DFT results

Task: estimate the PET-OMat-S (machine-learned potential) result for a neutral Ge vacancy in Li2ZnGeO4 (Pmn21) (32-atom cell, from the pure elements).
Answer: E_f 11.1 eV